Mo<sub>10</sub>CuRhAl<sub>4</sub> in #121 by N12 → density of states within about 0.4 eV of the Fermi level 0.635 states/eV per atom
W<sub>3</sub>Hf<sub>2</sub>Ta<sub>3</sub>C<sub>8</sub> in #10, at the lattice parameters of Cr<sub>3</sub>Hf<sub>2</sub>Ta<sub>3</sub>C<sub>8</sub> by r²SCAN → density of states within about 0.4 eV of the Fermi level 0.279 states/eV per atom